DFT results

1. GaAl₆As₇ (#8), neutral As monovacancy (V_As) (site 6 of 7), periodic cell with 42 atoms: RPBE theoretical gap between filled and empty levels 0.000 eV